DFT (r2SCAN) gives Mn2SiSe4 (space group Cmmm) an atomic volume of 21.5 A^3/atom.
DFT-PBEsol gives Hf3Pt3Ge2C (space group I-4m2) a B0 of 166 GPa.